DFT results

- monoclinic Hg₂RbF₈ [C2/m, no. 12]: r2SCAN+rVV10 Hg 5d PDOS at EF (states/eV/Hg atom) 1.35, F 2p PDOS at EF (states/eV/F atom) 0.70